Calculated properties

According to ωB97M-V//ωB97X-D3(BJ), the reaction Y(SiH3)3(g) → Y(SiH3)2(g) + SiH3(g) (remark: not checked against measurements) has a ΔE_diss(0 K) of 2.48 eV. At the rev-vdW-DF2 level, Zn substituting for one Si atom at a depth of 4.2 Å in Si-terminated RhSi(011) (MnP structure) (b < a < c setting) shows a h_Zn above the clean-surface top atomic plane of -4.25 Å, a distance of Zn from the ideal lattice position of 0.09 Å, a distance between Zn and the closest Rh atom of 2.48 Å, a distance between Zn and the closest Si atom of 2.66 Å, an atoms-in-molecules (AIM) charge of zinc of 0.33 e and a largest atomic displacement in the host lattice of 0.14 Å. According to DD-PBE0, a single F-for-O substitution in a low-density model of amorphous InGaZnO4 at 5.24 g/cm³ (remark: a learned potential made the glass; not checked against measurements; some of its traps are shallow in r2SCAN, and may ionise in a larger cell) has a standard deviation among sites of the thermodynamic charge transition level (+1/-1) of 0.19 eV. According to scalar-relativistic CCSD(T), an isolated pair of neutral Mo and Pb atoms (lowest electronic state found, relative to the separate atoms) (remark: not checked against measurements) has a pair interaction energy at an interatomic distance of 0.5 Å of 3938.0 eV, a pair interaction energy at an interatomic distance of 0.6 Å of 2179.3 eV, a pair interaction energy at an interatomic distance of 0.7 Å of 1274.1 eV, a pair interaction energy at an interatomic distance of 0.8 Å of 758.3 eV, a pair interaction energy at an interatomic distance of 0.9 Å of 463.6 eV and a pair interaction energy at an interatomic distance of 1 Å of 293.4 eV. According to harmonic transition-state theory on rev-vdW-DF2, the dissociation of adsorbed CH3CHC(C)O into adsorbed CH2CHC(C)O and H on Ru(10-15) (remark: this method missed its lab check on barriers) has a log10(kf/s⁻¹) at 200 °C of 9.3, a log10(kf/s⁻¹) at 300 °C of 9.9, a log10(kf/s⁻¹) at 400 °C of 10.3 and a log10 of the backward rate constant in site⁻¹ s⁻¹ at 300 °C and unit coverages of 6.8. At the rev-vdW-DF2 level, atomic H on the Ni/Si-terminated NiSi(111) surface (axes b < a < c, the most weakly bound atom of an adsorbed layer of 10.4 H atoms/nm² (8 per cell), with the others left on the surface, most stable site) (remark: metastable, as a structure with two adatoms bonded lies lower) shows a largest atomic displacement in the host lattice caused by all the cell's hydrogen atoms together of 0.43 Å and a substrate deformation energy per supercell caused by all its H atoms of 0.79 eV. At the rev-vdW-DF2 level, N2 adsorbed on the nitrogen-terminated (10-11) face of epsilon-phase TaN shows a ZPE change on adsorption of 0.05 eV, a net Bader charge of the adsorbate of -1.69 e, a work function change upon adsorption at one adsorbate per 1.12 nm² of 0.26 eV and a top harmonic vibrational frequency of the adsorbed species of 1011 cm^-1. At the r2SCAN + T-matrix and Boltzmann transport level, interstitial F in β-Ga2O3 [C2/m] (charge -1, no free-carrier scattering, 1e20 defects/cm³, averaged over directions) (remark: this method missed its lab check on dopants that give free carriers; the defect's scattering is probably a little low) shows a phonon thermal conductivity at 300 K with mean free paths limited to 20 nm by boundary scattering of 5.39 W m-1 K-1, a phonon thermal conductivity at 300 K with mean free paths limited to 100 nm by boundary scattering of 8.62 W m-1 K-1 and a phonon thermal conductivity at 300 K with mean free paths limited to 1000 nm by boundary scattering of 13.2 W m-1 K-1. According to transition-state theory on rev-vdW-DF2//r2SCAN+rVV10, the reaction GeH4(g) → GeH3* + H* (dissociative adsorption; GeH3 goes to the Ge atom and H to the Si atom) at neighbouring atoms of two dimers in one row (bare Si and bare Ge) on 2×1 reconstruction of the clean Si(001) surface (2.36 nm² surface cell) (remark: r2SCAN+rVV10 missed its lab check on barriers; a state with two lone dangling bonds may have a lower, spin-polarized form) has a log10 r (r in s⁻¹ per free site), from the gas phase at 1 Torr and 400 °C of 1.8, a log10 r (r in s⁻¹ per free site), from the gas phase at 1 Torr and 600 °C of 2.1, a log10 r (r in s⁻¹ per free site), from the gas phase at 1 Torr and 800 °C of 2.3, a log10 r (r in s⁻¹ per free site), from the gas phase at 1 Torr and 1000 °C of 2.5, a log10 k (s⁻¹) for barrier crossing from the adsorbed state, 400 °C of 8.9 and a log10 k (s⁻¹) for barrier crossing from the adsorbed state, 600 °C of 9.7. According to RPBE//rev-vdW-DF2, an adlayer of HCOO on Mo(110) (1.12 nm² cell) has an adsorbate formation energy, averaged over all adsorbates at 11.6/nm², with respect to H2O(g), CH4(g) and H2(g) of 2.37 eV. According to HSE06 hybrid DFT, H_O (one H on an O site) in amorphous In2O3 (averaged over sites) (remark: a learned potential made the glass; not checked against measurements; the RPA puts such levels lower in energy; only 7 of 21 sites gave a value; leaves out sites that trap nothing, so probably too deep for the whole film; some of its traps are shallow in r2SCAN, and may ionise in a larger cell) has a (1+/1-) transition level below the conduction band of -1.14 eV and an energy of the conduction band minimum relative to the (+1/-1) transition level, after any downhill hop at each charge of -1.41 eV. At the r2SCAN meta-GGA level, Ta on Hf's site in monoclinic HfO2 [P21/c] (net spin 0 μB at charge +1 and 1 μB at charge 0) (remark: such energies were too low in their lab check) shows a vertical photoionisation energy for electron release from charge state 0 of 1.53 eV. At the HSE06 hybrid DFT level, hydrogen at an interstitial site adjacent to a substitutional fluorine impurity at the oxygen site in α-quartz silica [P3_221, trigonal] (charge -1, spin 1/2, about C1 symmetry, nucleus: O with 2 Si at 1.59 to 1.68 Å, 3.62 Å from the atom with the most spin) (remark: this charge is never the stable one) shows a l = 1 component of the spin population in the atom's PAW sphere of 0.012 electrons. At the HSE06 on r2SCAN geometries level, a Zn atom (bonded to 4 O; to 5 O without the defect; 2.69 Å from the defect) at an O vacancy holding one H (charge -1; as H on metal; the missing O was bonded to 4 Zn; nearest metals Zn at 1.8 Å, Zn at 1.8 Å, Zn at 2.2 Å, Zn at 2.7 Å and Zn at 3.3 Å) in amorphous Ga-Zn-O with Ga:Zn = 1:5 (remark: such values missed their lab check; a learned potential made the glass; metals trap two of the electrons, and in HSE06 such forms are almost never as stable as charge +1) shows a ⁶⁷Zn quadrupolar coupling constant C_Q of 17.7 MHz. According to harmonic transition-state theory on RPBE//rev-vdW-DF2, *Ir(CH2CHCH2)(CO)3 + *O → *Ir(CH2CHCH)(CO)3 + *OH on Ir(111) (remark: a bond is so stretched that an adsorbate may be little more than its pieces; a ligand is bound by another atom than usual) has a 200 °C forward rate constant per site at unit coverages, log10(k/s⁻¹) of -4.2, a 300 °C forward rate constant per site at unit coverages, log10(k/s⁻¹) of -1.3 and a 400 °C forward rate constant per site at unit coverages, log10(k/s⁻¹) of 0.7. According to PBEsol + Boltzmann transport with a constant mean free path, LuAu3Al7 [R-3c, rhombohedral] (r2SCAN lattice parameters and atomic positions) (remark: the same calculation in r2SCAN missed its lab check; so anisotropic that a polycrystal's value can lie far from the mean) has a single-band carrier concentration at 295 K from the absolute value of the mean RH of 0.691 ×10²² cm⁻³ and a ratio of Hall mobility to mean free path (in nm) at 295 K of 3.39 cm²/(V s). At the PBE0-D3(BJ) on r2SCAN+rVV10 geometries level, one Xe atom in amorphous SiCN:H with a hydrogen content of 39 at.% (simulation cell Si36N22C28H54) (lowest-energy interstitial site of one cell, centre 2.96 Å from the nearest pristine host atom, shortest contact with the host Xe···H 3.05 Å) (remark: not checked against measurements; the glass is a bond-switching model) shows a solution energy (relative to the free gas, negative if bound) of -0.46 eV. At the LC-ωPBE level, a Si DB backed by three N atoms near the interface of Si3N4 with the polar faces of Al0.25Ga0.75N (1.0 Å into the amorphous Si3N4 from interface 2, the N face, (000-1), of Al0.25Ga0.75N against Si3N4, total charge 0, reaction: Si• + HF → Si-F + H) (remark: one path at one site in one model; the released atom ends up bonded, not free; the start is hardly a minimum; not checked against measurements) shows a relative energy of the initial state (zero: separated neutral dangling bond and HF gas molecule) of -0.38 eV. At the r2SCAN meta-GGA level, the interface joining the (111) face of fcc rhodium to the (110) face of CsCl-type IrAl (lowest layer listed first, 10 and 5 surface cells matched, strain within 2.7%, close-packed rows parallel) (remark: an idealized interface) shows a net charge per unit area of the bottom Rh from Bader analysis of -4.1 e/nm² and a Bader net charge per unit area, upper IrAl of 4.1 e/nm². According to rev-vdW-DF2, single Al atom on freestanding 1H-phase TaS2 monolayer with two S vacancies on opposite faces at nearest sites (as adsorbed) has an electrons lost by Al according to Bader charge analysis of 1.08 e, a Hirshfeld atomic spin moment, Al of 0.00 μ_B, a total spin magnetic moment of 0 μ_B, a minimum Al–S distance of 2.31 Å and a minimum Al–Ta distance of 2.69 Å. According to r2SCAN+rVV10, a C atom (bonded to 3 H and Si; one of 3 alike) of intact adsorbed SiMe3(OMe) on bare NiAl(110) surface (θ = 1.08 nm⁻²) has a d(C–H) of 1.09 Å, a d(C–Si) of 1.85 Å and a height relative to the topmost heavy atom of the surface before adsorption of 3.7 Å. According to r2SCAN on r2SCAN+rVV10 geometries, the bare Rh(111) slab has a workfunction of 5.14 eV. According to ωB97M-V//r2SCAN+rVV10, SiMe3(OH) adsorbed on Si(100)-(2×1), with one H on each dimer atom (coverage 0.85 per nm², intact) (remark: not checked against measurements) has an adsorption energy, defined as E(adsorbate/surface) − E(surface) − E(free adsorbate) of -0.46 eV. According to ωB97M-V/SMD//B3LYP-D4 with 12 explicit outer waters plus a DLPNO-CCSD(T) correction found without them, ligand exchange in water (C4H13N3 + [In(H2O)6]³⁺ ⇌ [In(C4H13N3)(H2O)3]³⁺ + 3 H2O) (ligand, in any protonation state: diethylenetriamine) (remark: the same calculation in ωB97M-V/SMD missed its lab check; the method's mean absolute error on like measurements is 2.3 log units) has a log K for binding at 25 °C of 17.0.